[DFT (PBEsol)] Ti2WB2, (100) film, about 9 Å thick (on the ordered crystal's own axes): lattice constant a = 3.148 Å, b = 5.983 Å, ⟨d_NN⟩ = 2.098 Å, height difference Δz between the highest and lowest atoms = 7.885 Å